Calculated properties

Ir₇Nb₅ in No. 25, +3.6% (001) biaxial strain / r2SCAN meta-GGA / lattice parameter a 2.928 angstrom / lattice parameter b 14.21 angstrom / unit-cell edge length c 4.649 angstrom / mass per unit volume 15.55 g/cm3 / average distance from each atom to its closest neighbor 2.682 angstrom / min. Ir–1NN distance 2.595 angstrom
C8H26Al2N4 in P-1, at 6 GPa / GLLB-SC / effective mass of electrons 1.43 m0